{"compound": "BeGeN2", "space_group": "Pna2_1", "system": "partner: Ag(111)", "method": "r2SCAN", "work of adhesion Wad on Ag(111) (r2SCAN) [J m⁻²]": 1.41, "ratio of work of adhesion to work of cohesion for the interface with Ag(111) (DFT-r2SCAN)": 0.78, "r²SCAN-calculated excess energy per unit area of the interface with Ag(111) [J m⁻²]": 1.68}
{"compound": "orthorhombic K2SO4(010)/rhombohedral GeTe(11-20) stack", "method": "r2SCAN+rVV10 with HSE06 band edges", "Ev(film) - Ev(substrate) [eV]": -4.07, "Ec(film) - Ec(substrate) [eV]": 2.81}
{"compound": "cubic ZnSe(100) deposited on tetragonal Pb2ZrTiO6(110) [perovskite (100)]", "method": "r2SCAN+rVV10", "interface separation energy [J m⁻²]": 1.10, "shortest interfacial contact distance [Å]": 1.93, "dipole potential step across the interface [eV]": 0.782}
{"compound": "hexagonal WS2(0001) deposited on cubic CdS(111)A", "method": "r2SCAN+rVV10", "interface separation energy [J m⁻²]": 0.357, "shortest interfacial contact distance [Å]": 3.17, "dipole potential step across the interface [eV]": -0.289}
{"compound": "cubic KBr(100) deposited on orthorhombic K2PtS2(001)", "method": "r2SCAN+rVV10", "interface separation energy [J m⁻²]": 0.317, "shortest interfacial contact distance [Å]": 3.18, "dipole potential step across the interface [eV]": 1.38}
{"compound": "cubic Bi4Si3O12(100) deposited on tetragonal KAlF4(001)", "method": "r2SCAN+rVV10", "interface separation energy [J m⁻²]": 0.0896, "shortest interfacial contact distance [Å]": 2.73, "dipole potential step across the interface [eV]": -0.0268}
{"compound": "rhombohedral MgB9N(0001) deposited on hexagonal WS2(0001)", "method": "r2SCAN+rVV10", "interface separation energy [J m⁻²]": 0.425, "shortest interfacial contact distance [Å]": 2.02, "dipole potential step across the interface [eV]": 0.0135}
{"compound": "cubic KMgF3(100)/tetragonal K2HgO2(001) stack", "method": "r2SCAN+rVV10 with HSE06 band edges", "Ev(film) - Ev(substrate) [eV]": -2.61, "Ec(film) - Ec(substrate) [eV]": 3.90}
{"compound": "Al/Si(111) Schottky contact", "method": "r2SCAN with HSE06 band edges", "n-SBH [eV]": 0.519, "p-SBH [eV]": 0.600, "experiment": "Al on Si: Schottky barrier for electrons = 0.72 eV (n+ Si contact), Schottky barrier for holes = 0.58 eV (thick diode, I-V)"}
{"compound": "InGaN (12.5% In)/InAlN (25% In) heterojunction, strained to GaN (0001)", "method": "HSE06 + SOC", "remark": "this method failed a lab check: barrier for holes", "Ev(first layer) - Ev(second layer) [eV]": 0.375}
{"compound": "HoMgPt", "space_group": "P-62m", "method": "r2SCAN", "mean atomic volume [Å³/atom]": 20.8}
{"compound": "cubic KNiF3(100) deposited on rhombohedral LaAlO3(01-12)", "method": "r2SCAN+rVV10", "shortest interfacial contact distance [Å]": 1.90}
{"compound": "cubic KMgF3(100)/cubic LaAlO3(110) stack", "method": "r2SCAN+rVV10 with HSE06 band edges", "Ev(film) - Ev(substrate) [eV]": -2.30, "Ec(film) - Ec(substrate) [eV]": 2.63}
{"compound": "LuMo2SiC", "space_group": "Cmcm", "method": "r2SCAN", "bulk modulus B0 [GPa]": 170}
{"compound": "bilayer with PtTeS on top of PtS2", "method": "HSE06 with r2SCAN's spin-orbit shift", "calculated bandgap of the bottom layer [eV]": 2.62, "calculated bandgap of the top layer [eV]": 1.23}
{"compound": "cubic TaN(100) deposited on cubic TaRuSb(100)", "method": "r2SCAN+rVV10", "shortest interfacial contact distance [Å]": 2.05, "dipole potential step across the interface [eV]": -0.892}